{"formula": "H-covered Si(001)-2×1", "case": "band of the Ge-H stretch of GeH bonded to three Si (one mode per cell) at the reacting site before the step BH3(g) + H* → BH2* + H2(g) (at a surface Ge atom next to Si), 2.4 nm² cell", "xc": "r2SCAN+rVV10", "remark": "not checked against measurements; this method's intensities are noisy on Si and Ge, and weak ones by twofold or more", "integrated IR absorption intensity per cell, polarised along the surface normal [km/mol]": 26}
{"formula": "OH-terminated α-cristobalite SiO2(101) with 4.9 single Si-OH groups per nm²", "case": "band of the wag of NH2 bonded to Hf (mixed with the Hf-N stretch of NH2 bonded to Hf; one mode per cell) at the reacting site after the step O-HfCl3* + NH3 → O-HfCl2(NH2)* + HCl (earlier: HfCl4 binds at O-H and loses Cl as HCl), cell area 1.6 nm²", "xc": "GGA-PBEsol", "remark": "not checked against measurements; the product may have lower forms; less sure, as it couples to atoms that were held; rough, from few k-points", "sum of the two in-plane components of the infrared intensity per cell [km/mol]": 160}
{"formula": "(0001) surface of β-Si3N4 bearing 6.0 NH2 and 6.0 NH per square nanometer", "case": "band of the scissor of NH2 bonded to Si (6 modes per cell) at the reacting site after the step N-MoF5* + NH3 → N-MoF4(NH2)* + HF (earlier: MoF6 binds at N-H and loses F as HF; one surface proton had also moved), cell area 1.5 nm²", "xc": "GGA-PBEsol", "remark": "not checked against measurements; the product may have lower forms; rough, from few k-points", "sum of the two in-plane components of the infrared intensity per cell [km/mol]": 240}